Re4SeTe7 (P3m1); rev-vdW-DF2; cell volume per atom 25.3 Å³ per atom
Al2GaN3 (C222), +3% (100) biaxial strain; GLLB-SC; conduction-band effective mass 0.27 mₑ